Simulation summary

MACE-MPA-0 (machine-learned potential) run on CoNi2W [#40] finished: bulk modulus = 251 GPa
DFT (PBEsol) run on In4SrBa3P4 [#107] finished: bulk modulus = 36 GPa
DFT (PBEsol) run on AlRuZr4C2 [#187] finished: bulk modulus = 154 GPa
PET-OMAD-S (machine-learned potential) run on Zr4YN4 [#87] finished: bulk modulus = 190 GPa
Stillinger-Weber (force field) run on Cd2Zn2SSe2Te [#38] finished: bulk modulus = 64 GPa
MACE-MPA-0 (machine-learned potential) run on Ir2K2Te3Se [#8] finished: bulk modulus = 47 GPa
DFT (PBEsol) run on NiPtSi [#129] finished: bulk modulus = 235 GPa
PET-OMat-S (machine-learned potential) run on Fe6SiGe2 [#189] finished: bulk modulus = 142 GPa
hybrid DFT (HSE06) run on Ba2SeH2 [#139] finished: bulk modulus = 36 GPa
PET-OMat-S (machine-learned potential) run on Ag2Au2Ti5Zr3 [#44] finished: bulk modulus = 109 GPa
PET-MAD-S 1.6+D3(BJ) (machine-learned potential) run on SnGe2Se6 [#15] finished: bulk modulus = 23 GPa
MACE-MPA-0 (machine-learned potential) run on PdY2Ge [#38] finished: bulk modulus = 76 GPa
DFT (PBEsol) run on ZrWO4 [I41/amd] finished: bulk modulus = 287 GPa
MACE-MPA-0 (machine-learned potential) run on ZrAl2PbO6 [#164] finished: bulk modulus = 135 GPa
DFT (PBEsol) run on Co3Mo4 [#191] finished: bulk modulus = 291 GPa
MACE-MPA-0 (machine-learned potential) run on Sr12Ag3Pt [R-3] finished: bulk modulus = 15 GPa
MACE-MPA-0+D3(BJ) (machine-learned potential) run on Al3As2Sb [#186] finished: bulk modulus = 78 GPa
MACE-MPA-0 (machine-learned potential) run on GaAgV2 [#11] finished: bulk modulus = 121 GPa
PET-OMat-S (machine-learned potential) run on Co2Ni8Zn [C2/m] finished: bulk modulus = 186 GPa
DFT (r2SCAN) run on Sn3Ga12Sb6TeS2 [#42] finished: bulk modulus = 49 GPa
MACE-MPA-0+D3(BJ) (machine-learned potential) run on Sn3Se4S2 [#8] finished: bulk modulus = 30 GPa
DFT (PBEsol) run on lithium niobate-type ZnGeO3 finished: bulk modulus = 216 GPa
DFT (r2SCAN) run on AlGe2Sb [I-42d] finished: bulk modulus = 59 GPa
PET-OMat-S (machine-learned potential) run on Zn4RhZr5 [#123] finished: bulk modulus = 112 GPa
PET-MAD-S 1.6 (machine-learned potential) run on SnCu2Sr [#166] finished: bulk modulus = 57 GPa
SevenNet-l3i5 (machine-learned potential) run on NiCo4Si10 [#139] finished: bulk modulus = 177 GPa
PET-MAD-S 1.6 (machine-learned potential) run on Bi4AuAgK4Cs6 [#12] finished: bulk modulus = 14 GPa
DFT (PBEsol) run on GaFrSSe [#2] finished: bulk modulus = 15 GPa
MACE-MPA-0 (machine-learned potential) run on Ti8N3O2 [C2/m] finished: bulk modulus = 174 GPa
SevenNet-l3i5 (machine-learned potential) run on Ga3AlInIrNd [#69] (remark: not the ground state) finished: bulk modulus = 88 GPa
EAM (force field) run on Al3Ti2 [#139] (remark: doubtful: it relaxed to a cell whose proportions differ from the given one's by over 8%) finished: bulk modulus = 113 GPa
DFT (PBEsol) run on AuNb5 [#2] finished: bulk modulus = 191 GPa